Computed values

aqueous [Sc(H2PO4)2(H2O)4]⁺, octahedral, singlet, ligand bound by 2 phosphoryl O, protonated at phosphoryl O ×4; ligand, in any protonation state: phosphate
functional: B3LYP-D4/C-PCM with 12 explicit outer waters
average bond distance between Sc and the phosphoryl O of the ligand: 2.031 Å
mean Sc–O(water) bond distance: 2.165 Å
no. of H-bonds donated to outer H₂O: 10
number of H-bonds accepted by the solute from the outer waters: 5